{"compound": "Mg2GaAl2", "space_group": "Cmmm", "method": "r2SCAN", "mean Mg Bader volume [Å^3]": 6.9, "mean Ga Bader volume [Å^3]": 30.6, "mean Al Bader volume [Å^3]": 24.0}
{"compound": "Sr2Re6S11", "space_group": "R-3c", "method": "r2SCAN", "mean Sr Bader volume [Å^3]": 19.6, "mean Re Bader volume [Å^3]": 13.4, "mean S Bader volume [Å^3]": 23.8}
{"compound": "Ca3Ag2Sn3", "space_group": "Cmcm", "method": "r2SCAN", "Vzz at the Ag nucleus [×10²¹ V/m²]": 6.06, "silver electric field gradient (EFG) asymmetry parameter": 0.57}
{"compound": "V4Co2N", "space_group": "Fd-3m", "method": "r2SCAN", "V 3d PDOS at EF (states/eV/V atom)": 0.82, "Co 3d PDOS at EF (states/eV/Co atom)": 0.68, "N 2p PDOS at EF (states/eV/N atom)": 0.033}
{"compound": "ordered Cs0.5K0.5BaI3", "space_group": "R3", "method": "r²SCAN+rVV10", "cell volume per atom [Å3/atom]": 53.6}
{"compound": "BaCuAl", "space_group": "Pnma", "method": "r2SCAN", "unscreened free-carrier plasma energy ħω_p [eV]": 1.79, "minimum unscreened plasma energy over polarizations [eV]": 1.62, "lowest plasmon energy [eV]": 10.54, "−ε′/ε″ (633 nm)": 0.16, "solar absorptance αs (opaque) [%]": 42, "visible transmittance T_vis at a film thickness of 10 nm [%]": 23}
{"compound": "Rb4H2IBr", "space_group": "P2/m", "method": "r²SCAN+rVV10", "number of electrons in occupied 4p states per Rb atom": 6.0, "rubidium 4p band centre (filled states only, valence band top at zero) [eV]": -10.40, "number of electrons in occupied 1s states per H atom": 1.6, "hydrogen 1s band centre (filled states only, valence band top at zero) [eV]": -0.22, "number of electrons in occupied 5p states per I atom": 5.7, "iodine 5p band centre (filled states only, valence band top at zero) [eV]": -1.50}
{"compound": "CoRuRh2", "space_group": "P4/mmm", "method": "r2SCAN", "450 nm reflectance [%]": 74, "550 nm reflectance [%]": 75, "633 nm reflectance [%]": 77, "650 nm reflectance [%]": 77}
{"compound": "RbNaTe", "space_group": "P4/nmm", "method": "r²SCAN+rVV10", "valence-band separation Ev1 − Ev2 [eV]": 0.00}
{"compound": "elpasolite Rb2NaScF6", "method": "r2SCAN", "valence-band separation Ev1 − Ev2 [eV]": 0.00}
{"compound": "NbSe2Br2", "space_group": "C2/m", "method": "r²SCAN+rVV10", "bulk modulus B0 [GPa]": 27}
{"compound": "TlCoSbCl6", "space_group": "P312", "method": "r²SCAN+U+rVV10", "electron DOS mass mde [mₑ]": 10, "NC (300 K) [per cm³]": 8.4e+20, "energy difference from the first conduction band to the next with the same spin [eV]": 0.53, "exchange splitting between the conduction band minima of the two spin channels [eV]": 0.91, "hole effective mass mh* [mₑ]": 2.4, "valence-band density-of-states effective mass [mₑ]": 1.5}
{"compound": "Sc4CTe2Se", "space_group": "P2/m", "method": "r2SCAN", "DOS at the Fermi level [per eV per atom]": 0.39}
{"compound": "TmCuSn", "space_group": "P63/mmc", "method": "r2SCAN", "plasma energy ħω_p [eV]": 3.40, "RMS Fermi velocity [×10⁵ m/s]": 5.73, "figure of merit ρ0λ [×10⁻¹⁶ Ω m²]": 26.2, "minimum unscreened plasma frequency [eV]": 2.39, "largest intraband plasma frequency [eV]": 3.80, "best-axis ρλ [×10⁻¹⁶ Ω m²]": 22.2}
{"compound": "NbPd9Sn2", "space_group": "P4/mmm", "method": "r2SCAN", "cell volume per atom [Å3/atom]": 15.8}
{"compound": "Ca2Ir5SnSi2", "space_group": "P4/mbm", "method": "r2SCAN", "mean Ca Bader volume [Å^3]": 11.5, "mean Ir Bader volume [Å^3]": 21.7, "mean Sn Bader volume [Å^3]": 17.0, "mean Si Bader volume [Å^3]": 8.6}
{"compound": "RbBe2CrF8", "space_group": "R-3", "method": "HSE06", "largest absolute integrated magnetization in any Cr atomic sphere [μB]": 2.44}
{"compound": "YMnSi2", "space_group": "P21/m", "method": "r2SCAN", "elastic constant C11 [GPa]": 217, "elastic constant C12 [GPa]": 41.6, "elastic constant C13 [GPa]": 41.5, "elastic constant C22 [GPa]": 192, "elastic constant C23 [GPa]": 66.6, "elastic constant C33 [GPa]": 181}
{"compound": "K4Np3VS8", "space_group": "R-3m", "method": "r²SCAN+rVV10", "Vzz at the V nucleus [×10²¹ V/m²]": -1.00, "vanadium electric field gradient (EFG) asymmetry parameter": 0.00, "magnitude of the V quadrupole coupling constant [MHz]": 1.26, "highest-frequency V NQR line [MHz]": 0.271}
{"compound": "RbRa4F10", "space_group": "I4/mmm", "method": "r2SCAN", "plasma energy ħω_p [eV]": 0.47, "RMS Fermi velocity [×10⁵ m/s]": 0.39, "figure of merit ρ0λ [×10⁻¹⁶ Ω m²]": 103, "minimum unscreened plasma frequency [eV]": 0.10, "largest intraband plasma frequency [eV]": 0.57, "best-axis ρλ [×10⁻¹⁶ Ω m²]": 70.3}
{"compound": "C16H11BrN2O3", "space_group": "P-1", "method": "r²SCAN+rVV10", "mean C Bader volume [Å^3]": 9.8, "mean H Bader volume [Å^3]": 6.5, "mean O Bader volume [Å^3]": 15.4, "mean N Bader volume [Å^3]": 11.2, "mean Br Bader volume [Å^3]": 35.8}
{"compound": "YCr4Fe8", "space_group": "I4/mmm", "method": "r2SCAN", "enthalpy of formation [eV atom⁻¹]": 0.19}
{"compound": "CaGe5Br12", "space_group": "C2/m", "method": "r²SCAN+rVV10", "shortest Ge–Br distance [Å]": 2.81, "shortest Ca–Br distance [Å]": 2.87}
{"compound": "Y(HSeO3)(SeO3)·2H2O", "space_group": "P212121", "method": "r²SCAN+rVV10 shifted to the HSE06 gap", "long-wavelength refractive index": 1.74, "ion-clamped dielectric constant": 3.01, "real part of the complex refractive index at 589 nm": 1.76, "long-wavelength refractive-index anisotropy": 0.039, "589 nm birefringence": 0.041, "Abbe coefficient": 45}
{"compound": "Y2MnNi3Ga4", "space_group": "P-4m2", "method": "r2SCAN", "number of electrons in occupied 4d states per Y atom": 2.1, "occupied Y 4d band center relative to the Fermi level [eV]": -2.42, "number of electrons in occupied 3d states per Mn atom": 5.5, "occupied Mn 3d band center relative to the Fermi level [eV]": -3.03, "number of electrons in occupied 3d states per Ni atom": 8.9, "occupied Ni 3d band center relative to the Fermi level [eV]": -1.87}
{"compound": "Tl3LaPr2Te6", "space_group": "C2/m", "method": "r²SCAN+rVV10 shifted to the HSE06 gap", "remark": "4f levels left out", "calculated optical absorption onset relative to Eg [eV]": 1.20, "direct absorption onset at α = 10 μm⁻¹ [eV]": 2.84, "coefficient of direct absorption for 589 nm light [per μm]": 0.023, "ideal PCE at 0.5 μm absorber thickness (direct transitions only) [%]": 6.5}
{"compound": "SiNF", "space_group": "Pmn21", "method": "r²SCAN+rVV10", "number of electrons in occupied 3p states per Si atom": 1.0, "silicon 3p band centre (filled states only, valence band top at zero) [eV]": -5.15, "number of electrons in occupied 2p states per N atom": 4.6, "nitrogen 2p band centre (filled states only, valence band top at zero) [eV]": -3.64, "number of electrons in occupied 2p states per F atom": 5.6, "fluorine 2p band centre (filled states only, valence band top at zero) [eV]": -4.49}
{"compound": "Cu2GeSe3", "space_group": "Cc", "method": "HSE06+SOC", "electron effective mass m* [mₑ]": 0.10}
{"compound": "Sr3Pt2Sn3", "space_group": "Cmcm", "method": "r2SCAN", "imaginary part of the dielectric constant due to interband transitions at 3 eV": 8.7, "imaginary part of the dielectric constant due to interband transitions at 5 eV": 5.8}
{"compound": "CaLaGa2", "space_group": "Amm2", "method": "r2SCAN", "magnitude of the La quadrupole coupling constant [MHz]": 6.45, "highest-frequency La NQR line [MHz]": 1.37}
{"compound": "CsNp(PO4)2", "space_group": "P-3", "method": "r²SCAN+U", "number of electrons in occupied 3p states per P atom": 1.0, "phosphorus 3p band centre (filled states only, valence band top at zero) [eV]": -4.87, "number of electrons in occupied 2p states per O atom": 4.9, "oxygen 2p band centre (filled states only, valence band top at zero) [eV]": -2.73}
{"compound": "ordered Cd0.5Zn0.5F2", "space_group": "I41/a", "method": "r2SCAN", "average Bader charge of Cd [e]": 1.55, "average Bader charge of Zn [e]": 1.50, "average Bader charge of F [e]": -0.76}